{"formula": "Ni₂In₃", "sg": "P3̄m1", "case": "r2SCAN-optimized geometry", "xc": "HSE06 + Boltzmann transport with a constant mean free path", "remark": "the same calculation in r2SCAN missed its lab check", "295 K ordinary Hall coeff. (low field, B along a, − for electrons, + for holes) [×10⁻¹⁰ m³/C]": 1.45, "weak-field ordinary Hall constant at 295 K for a c-axis field (positive if hole-like) [×10⁻¹⁰ m³/C]": 2.69, "orientationally averaged weak-field ordinary Hall coefficient at 295 K [×10⁻¹⁰ m³/C]": 1.86}
{"formula": "gamma-molybdenum monocarbide", "case": "r2SCAN-optimized geometry", "xc": "HSE06 + Boltzmann transport with a constant mean free path", "remark": "the same calculation in r2SCAN missed its lab check", "295 K ordinary Hall coeff. (low field, B along a, − for electrons, + for holes) [×10⁻¹⁰ m³/C]": 5.26, "weak-field ordinary Hall constant at 295 K for a c-axis field (positive if hole-like) [×10⁻¹⁰ m³/C]": 7.27, "orientationally averaged weak-field ordinary Hall coefficient at 295 K [×10⁻¹⁰ m³/C]": 5.93}
{"formula": "η-TiNi3", "sg": "P63/mmc", "case": "r2SCAN structure", "xc": "r²SCAN + Boltzmann transport with a constant relaxation time", "remark": "this method missed its lab check on Hall coefficients for a constant mean free path; a component's sign depends on the scattering that is assumed", "295 K ordinary Hall coeff. (low field, B along a, − for electrons, + for holes) [×10⁻¹⁰ m³/C]": 21.9, "weak-field ordinary Hall constant at 295 K for a c-axis field (positive if hole-like) [×10⁻¹⁰ m³/C]": 59.7, "orientationally averaged weak-field ordinary Hall coefficient at 295 K [×10⁻¹⁰ m³/C]": 34.5}
{"formula": "Pd₃Te₂", "sg": "Cmcm", "case": "r²SCAN geometry, a < c < b setting", "xc": "LAK + Boltzmann transport with a constant mean free path", "remark": "the same calculation in r2SCAN missed its lab check; a component's sign depends on the scattering that is assumed; so anisotropic that a polycrystal's value can lie far from the mean", "295 K ordinary Hall coeff. (low field, B along a, − for electrons, + for holes) [×10⁻¹⁰ m³/C]": 2.56, "low-field Hall coefficient R_0 for H ∥ b at T = 295 K [×10⁻¹⁰ m³/C]": 0.798, "weak-field ordinary Hall constant at 295 K for a c-axis field (positive if hole-like) [×10⁻¹⁰ m³/C]": 1.45, "orientationally averaged weak-field ordinary Hall coefficient at 295 K [×10⁻¹⁰ m³/C]": 1.60}
{"formula": "ScNiSn", "sg": "P6̄2m", "case": "r2SCAN-optimized geometry", "xc": "PBEsol + Boltzmann transport with a constant relaxation time", "remark": "the same calculation in r2SCAN missed its lab check on Hall coefficients for a constant mean free path; so anisotropic that a polycrystal's value can lie far from the mean", "295 K ordinary Hall coeff. (low field, B along a, − for electrons, + for holes) [×10⁻¹⁰ m³/C]": 1.96, "weak-field ordinary Hall constant at 295 K for a c-axis field (positive if hole-like) [×10⁻¹⁰ m³/C]": 18.0, "orientationally averaged weak-field ordinary Hall coefficient at 295 K [×10⁻¹⁰ m³/C]": 7.30}
{"formula": "LaNiSb", "sg": "P6₃/mmc", "case": "r2SCAN-optimized geometry", "xc": "r²SCAN + Boltzmann transport with a constant mean free path", "remark": "this method missed its lab check; the mean Hall coefficient's sign depends on the scattering that is assumed; the bands' parts of the mean Hall coefficient nearly cancel, so unequal scattering could change even its sign; so anisotropic that a polycrystal's value can lie far from the mean", "295 K ordinary Hall coeff. (low field, B along a, − for electrons, + for holes) [×10⁻¹⁰ m³/C]": -7.51, "weak-field ordinary Hall constant at 295 K for a c-axis field (positive if hole-like) [×10⁻¹⁰ m³/C]": -0.093, "orientationally averaged weak-field ordinary Hall coefficient at 295 K [×10⁻¹⁰ m³/C]": -5.04}
{"formula": "YCu₄In", "sg": "F4̄3m", "case": "r2SCAN-optimized geometry", "xc": "r²SCAN + spin-orbit coupling + Boltzmann transport with a constant relaxation time", "remark": "the same calculation in r2SCAN missed its lab check on Hall coefficients for a constant mean free path; its Fermi surface is small, so slight doping could change this greatly", "ordinary Hall effect (OHE) coefficient at 295 K (weak field, negative for electrons) [×10⁻¹⁰ m³/C]": -422}
{"formula": "NbRh", "sg": "P4/mmm", "case": "r2SCAN-optimized geometry", "xc": "LAK + Boltzmann transport with a constant mean free path", "remark": "the same calculation in r2SCAN missed its lab check; the lattice has imaginary phonons at 295 K in one or more functionals", "295 K ordinary Hall coeff. (low field, B along a, − for electrons, + for holes) [×10⁻¹⁰ m³/C]": 0.868, "weak-field ordinary Hall constant at 295 K for a c-axis field (positive if hole-like) [×10⁻¹⁰ m³/C]": 0.467, "orientationally averaged weak-field ordinary Hall coefficient at 295 K [×10⁻¹⁰ m³/C]": 0.734}
{"formula": "rock salt zirconium mononitride", "case": "r2SCAN-optimized geometry", "xc": "HSE06 + Boltzmann transport with a constant mean free path", "remark": "the same calculation in r2SCAN missed its lab check", "ordinary Hall effect (OHE) coefficient at 295 K (weak field, negative for electrons) [×10⁻¹⁰ m³/C]": -1.24}
{"formula": "oP10-chromium tetraboride", "case": "r2SCAN cell and atomic positions, with b > a > c", "xc": "HSE06 + Boltzmann transport with a constant mean free path", "remark": "the same calculation in r2SCAN missed its lab check; so anisotropic that a polycrystal's value can lie far from the mean", "295 K ordinary Hall coeff. (low field, B along a, − for electrons, + for holes) [×10⁻¹⁰ m³/C]": 6.02, "low-field Hall coefficient R_0 for H ∥ b at T = 295 K [×10⁻¹⁰ m³/C]": -84.9, "weak-field ordinary Hall constant at 295 K for a c-axis field (positive if hole-like) [×10⁻¹⁰ m³/C]": 21.8, "orientationally averaged weak-field ordinary Hall coefficient at 295 K [×10⁻¹⁰ m³/C]": -19.0}
{"formula": "L12 NbRu3", "sg": "Pm-3m", "case": "r2SCAN structure", "xc": "HSE06 + Boltzmann transport with a constant mean free path", "remark": "the same calculation in r2SCAN missed its lab check", "ordinary Hall effect (OHE) coefficient at 295 K (weak field, negative for electrons) [×10⁻¹⁰ m³/C]": 0.739}
{"formula": "Rh₃In₂S₂", "sg": "R3̄m", "case": "r2SCAN-optimized geometry", "xc": "r²SCAN + Boltzmann transport with a constant mean free path", "remark": "this method missed its lab check", "295 K ordinary Hall coeff. (low field, B along a, − for electrons, + for holes) [×10⁻¹⁰ m³/C]": 4.18, "weak-field ordinary Hall constant at 295 K for a c-axis field (positive if hole-like) [×10⁻¹⁰ m³/C]": 7.20, "orientationally averaged weak-field ordinary Hall coefficient at 295 K [×10⁻¹⁰ m³/C]": 5.18}
{"formula": "cobalt monoboride (CoB)", "sg": "Pnma", "case": "r2SCAN-relaxed structure, b < c < a", "xc": "r²SCAN + Boltzmann transport with a constant relaxation time", "remark": "this method missed its lab check on Hall coefficients for a constant mean free path; it has a gap, or nearly one, in some functional, so may be no metal", "295 K ordinary Hall coeff. (low field, B along a, − for electrons, + for holes) [×10⁻¹⁰ m³/C]": -47.8, "low-field Hall coefficient R_0 for H ∥ b at T = 295 K [×10⁻¹⁰ m³/C]": -91.9, "weak-field ordinary Hall constant at 295 K for a c-axis field (positive if hole-like) [×10⁻¹⁰ m³/C]": 1.95, "orientationally averaged weak-field ordinary Hall coefficient at 295 K [×10⁻¹⁰ m³/C]": -45.9}
{"formula": "BaCu₆As₂", "sg": "P4/mmm", "case": "r2SCAN-optimized geometry", "xc": "PBEsol + Boltzmann transport with a constant relaxation time", "remark": "the same calculation in r2SCAN missed its lab check on Hall coefficients for a constant mean free path", "295 K ordinary Hall coeff. (low field, B along a, − for electrons, + for holes) [×10⁻¹⁰ m³/C]": 5.47, "weak-field ordinary Hall constant at 295 K for a c-axis field (positive if hole-like) [×10⁻¹⁰ m³/C]": -3.88, "orientationally averaged weak-field ordinary Hall coefficient at 295 K [×10⁻¹⁰ m³/C]": 2.36}
{"formula": "ScHCl", "sg": "R3̄m", "case": "r2SCAN-optimized geometry", "xc": "PBEsol + Boltzmann transport with a constant mean free path", "remark": "the same calculation in r2SCAN missed its lab check; without dispersion, so weakly bound layers or chains may lie too far apart; a component's sign depends on the scattering that is assumed; so anisotropic that a polycrystal's value can lie far from the mean; numerically unsure, as it hardly conducts in one direction", "295 K ordinary Hall coeff. (low field, B along a, − for electrons, + for holes) [×10⁻¹⁰ m³/C]": -60.1, "weak-field ordinary Hall constant at 295 K for a c-axis field (positive if hole-like) [×10⁻¹⁰ m³/C]": -18.8, "orientationally averaged weak-field ordinary Hall coefficient at 295 K [×10⁻¹⁰ m³/C]": -46.3}
{"formula": "SrMg₂Pd", "sg": "Cmcm", "case": "r²SCAN geometry, a < c < b setting", "xc": "PBEsol + Boltzmann transport with a constant relaxation time", "remark": "the same calculation in r2SCAN missed its lab check on Hall coefficients for a constant mean free path; a component's sign depends on the scattering that is assumed; so anisotropic that a polycrystal's value can lie far from the mean", "295 K ordinary Hall coeff. (low field, B along a, − for electrons, + for holes) [×10⁻¹⁰ m³/C]": -1.67, "low-field Hall coefficient R_0 for H ∥ b at T = 295 K [×10⁻¹⁰ m³/C]": 0.804, "weak-field ordinary Hall constant at 295 K for a c-axis field (positive if hole-like) [×10⁻¹⁰ m³/C]": 1.12, "orientationally averaged weak-field ordinary Hall coefficient at 295 K [×10⁻¹⁰ m³/C]": 0.085}
{"formula": "MgNi₆Ge₆", "sg": "P6/mmm", "case": "r2SCAN-optimized geometry", "xc": "PBEsol + Boltzmann transport with a constant mean free path", "remark": "the same calculation in r2SCAN missed its lab check; so anisotropic that a polycrystal's value can lie far from the mean", "295 K ordinary Hall coeff. (low field, B along a, − for electrons, + for holes) [×10⁻¹⁰ m³/C]": -1.88, "weak-field ordinary Hall constant at 295 K for a c-axis field (positive if hole-like) [×10⁻¹⁰ m³/C]": -4.82, "orientationally averaged weak-field ordinary Hall coefficient at 295 K [×10⁻¹⁰ m³/C]": -2.86}
{"formula": "LaRh₃Si₂", "sg": "P6/mmm", "case": "r2SCAN-optimized geometry", "xc": "PBEsol + Boltzmann transport with a constant mean free path", "remark": "the same calculation in r2SCAN missed its lab check; so anisotropic that a polycrystal's value can lie far from the mean", "295 K ordinary Hall coeff. (low field, B along a, − for electrons, + for holes) [×10⁻¹⁰ m³/C]": 4.16, "weak-field ordinary Hall constant at 295 K for a c-axis field (positive if hole-like) [×10⁻¹⁰ m³/C]": -10.4, "orientationally averaged weak-field ordinary Hall coefficient at 295 K [×10⁻¹⁰ m³/C]": -0.692}
{"formula": "NaAlSi", "sg": "P4/nmm", "case": "r2SCAN structure", "xc": "r²SCAN + Boltzmann transport with a constant mean free path", "remark": "this method missed its lab check; a component's sign depends on the scattering that is assumed; so anisotropic that a polycrystal's value can lie far from the mean", "295 K ordinary Hall coeff. (low field, B along a, − for electrons, + for holes) [×10⁻¹⁰ m³/C]": 227, "weak-field ordinary Hall constant at 295 K for a c-axis field (positive if hole-like) [×10⁻¹⁰ m³/C]": 1.15, "orientationally averaged weak-field ordinary Hall coefficient at 295 K [×10⁻¹⁰ m³/C]": 152}
{"formula": "NiPdAs", "sg": "P6̄2m", "case": "r2SCAN-optimized geometry", "xc": "LAK + Boltzmann transport with a constant mean free path", "remark": "the same calculation in r2SCAN missed its lab check", "295 K ordinary Hall coeff. (low field, B along a, − for electrons, + for holes) [×10⁻¹⁰ m³/C]": 0.941, "weak-field ordinary Hall constant at 295 K for a c-axis field (positive if hole-like) [×10⁻¹⁰ m³/C]": -1.42, "orientationally averaged weak-field ordinary Hall coefficient at 295 K [×10⁻¹⁰ m³/C]": 0.153}
{"formula": "B2 IrAl", "sg": "Pm3̄m", "case": "r2SCAN-optimized geometry", "xc": "r²SCAN + Boltzmann transport with a constant mean free path", "remark": "this method missed its lab check; the mean Hall coefficient's sign depends on the scattering that is assumed", "ordinary Hall effect (OHE) coefficient at 295 K (weak field, negative for electrons) [×10⁻¹⁰ m³/C]": -3.69}
{"formula": "LaNi", "sg": "Cmcm", "case": "r2SCAN structure, axes a < c < b", "xc": "r²SCAN + spin-orbit coupling + Boltzmann transport with a constant relaxation time", "remark": "the same calculation in r2SCAN missed its lab check on Hall coefficients for a constant mean free path; so anisotropic that a polycrystal's value can lie far from the mean", "295 K ordinary Hall coeff. (low field, B along a, − for electrons, + for holes) [×10⁻¹⁰ m³/C]": -1.77, "low-field Hall coefficient R_0 for H ∥ b at T = 295 K [×10⁻¹⁰ m³/C]": -0.218, "weak-field ordinary Hall constant at 295 K for a c-axis field (positive if hole-like) [×10⁻¹⁰ m³/C]": -1.06, "orientationally averaged weak-field ordinary Hall coefficient at 295 K [×10⁻¹⁰ m³/C]": -1.02}
{"formula": "V3GeN", "sg": "Cmcm", "case": "r2SCAN structure, axes a < c < b", "xc": "LAK + Boltzmann transport with a constant relaxation time", "remark": "the same calculation in r2SCAN missed its lab check on Hall coefficients for a constant mean free path; a lower, magnetic state may exist; a component's sign depends on the scattering that is assumed", "295 K ordinary Hall coeff. (low field, B along a, − for electrons, + for holes) [×10⁻¹⁰ m³/C]": -1.48, "low-field Hall coefficient R_0 for H ∥ b at T = 295 K [×10⁻¹⁰ m³/C]": -1.56, "weak-field ordinary Hall constant at 295 K for a c-axis field (positive if hole-like) [×10⁻¹⁰ m³/C]": -5.07, "orientationally averaged weak-field ordinary Hall coefficient at 295 K [×10⁻¹⁰ m³/C]": -2.70}
{"formula": "KSn₂", "sg": "P6₃/mmc", "case": "r2SCAN-optimized geometry", "xc": "LAK + Boltzmann transport with a constant relaxation time", "remark": "the same calculation in r2SCAN missed its lab check on Hall coefficients for a constant mean free path", "295 K ordinary Hall coeff. (low field, B along a, − for electrons, + for holes) [×10⁻¹⁰ m³/C]": 0.350, "weak-field ordinary Hall constant at 295 K for a c-axis field (positive if hole-like) [×10⁻¹⁰ m³/C]": -4.09, "orientationally averaged weak-field ordinary Hall coefficient at 295 K [×10⁻¹⁰ m³/C]": -1.13}
{"formula": "CrB-type NbB", "sg": "Cmcm", "case": "r2SCAN structure, axes c < a < b", "xc": "PBEsol + Boltzmann transport with a constant mean free path", "remark": "the same calculation in r2SCAN missed its lab check", "295 K ordinary Hall coeff. (low field, B along a, − for electrons, + for holes) [×10⁻¹⁰ m³/C]": -5.10, "low-field Hall coefficient R_0 for H ∥ b at T = 295 K [×10⁻¹⁰ m³/C]": -3.78, "weak-field ordinary Hall constant at 295 K for a c-axis field (positive if hole-like) [×10⁻¹⁰ m³/C]": -8.05, "orientationally averaged weak-field ordinary Hall coefficient at 295 K [×10⁻¹⁰ m³/C]": -5.64}
{"formula": "La₂TeI₂", "sg": "R3̄m", "case": "r2SCAN-optimized geometry", "xc": "LAK + Boltzmann transport with a constant relaxation time", "remark": "the same calculation in r2SCAN missed its lab check on Hall coefficients for a constant mean free path; without dispersion, so weakly bound layers or chains may lie too far apart; the mean Hall coefficient's sign depends on the scattering that is assumed; so anisotropic that a polycrystal's value can lie far from the mean; numerically unsure, as it hardly conducts in one direction", "295 K ordinary Hall coeff. (low field, B along a, − for electrons, + for holes) [×10⁻¹⁰ m³/C]": 7.29, "weak-field ordinary Hall constant at 295 K for a c-axis field (positive if hole-like) [×10⁻¹⁰ m³/C]": -0.274, "orientationally averaged weak-field ordinary Hall coefficient at 295 K [×10⁻¹⁰ m³/C]": 4.77}
{"formula": "cubic Laves phase LaOs₂", "case": "r2SCAN-optimized geometry", "xc": "r²SCAN + spin-orbit coupling + Boltzmann transport with a constant mean free path", "remark": "the same calculation in r2SCAN missed its lab check", "ordinary Hall effect (OHE) coefficient at 295 K (weak field, negative for electrons) [×10⁻¹⁰ m³/C]": 1.32}
{"formula": "Ca₆Ag₁₆N", "sg": "Im3̄m", "case": "r2SCAN-optimized geometry", "xc": "PBEsol + Boltzmann transport with a constant relaxation time", "remark": "the same calculation in r2SCAN missed its lab check on Hall coefficients for a constant mean free path; the mean Hall coefficient's sign depends on the scattering that is assumed", "ordinary Hall effect (OHE) coefficient at 295 K (weak field, negative for electrons) [×10⁻¹⁰ m³/C]": -2.56}
{"formula": "B2 YIn", "sg": "Pm-3m", "case": "r2SCAN structure", "xc": "r²SCAN + Boltzmann transport with a constant relaxation time", "remark": "this method missed its lab check on Hall coefficients for a constant mean free path", "ordinary Hall effect (OHE) coefficient at 295 K (weak field, negative for electrons) [×10⁻¹⁰ m³/C]": -11.8}
{"formula": "LaMgRh", "sg": "Pnma", "case": "r2SCAN-relaxed structure, b < a < c", "xc": "r²SCAN + spin-orbit coupling + Boltzmann transport with a constant mean free path", "remark": "the same calculation in r2SCAN missed its lab check; so anisotropic that a polycrystal's value can lie far from the mean", "295 K ordinary Hall coeff. (low field, B along a, − for electrons, + for holes) [×10⁻¹⁰ m³/C]": -4.30, "low-field Hall coefficient R_0 for H ∥ b at T = 295 K [×10⁻¹⁰ m³/C]": -6.55, "weak-field ordinary Hall constant at 295 K for a c-axis field (positive if hole-like) [×10⁻¹⁰ m³/C]": 0.657, "orientationally averaged weak-field ordinary Hall coefficient at 295 K [×10⁻¹⁰ m³/C]": -3.40}
{"formula": "t-platinum dibismuthide", "case": "r2SCAN-optimized geometry", "xc": "HSE06 + Boltzmann transport with a constant mean free path", "remark": "the same calculation in r2SCAN missed its lab check; without dispersion, so weakly bound layers or chains may lie too far apart", "295 K ordinary Hall coeff. (low field, B along a, − for electrons, + for holes) [×10⁻¹⁰ m³/C]": 6.95, "weak-field ordinary Hall constant at 295 K for a c-axis field (positive if hole-like) [×10⁻¹⁰ m³/C]": 8.00, "orientationally averaged weak-field ordinary Hall coefficient at 295 K [×10⁻¹⁰ m³/C]": 7.30}
{"formula": "K3Au5Pb", "sg": "Imma", "case": "r2SCAN structure, axes a < c < b", "xc": "LAK + Boltzmann transport with a constant mean free path", "remark": "the same calculation in r2SCAN missed its lab check; a component's sign depends on the scattering that is assumed; so anisotropic that a polycrystal's value can lie far from the mean", "295 K ordinary Hall coeff. (low field, B along a, − for electrons, + for holes) [×10⁻¹⁰ m³/C]": -46.3, "low-field Hall coefficient R_0 for H ∥ b at T = 295 K [×10⁻¹⁰ m³/C]": -4.41, "weak-field ordinary Hall constant at 295 K for a c-axis field (positive if hole-like) [×10⁻¹⁰ m³/C]": -25.2, "orientationally averaged weak-field ordinary Hall coefficient at 295 K [×10⁻¹⁰ m³/C]": -25.3}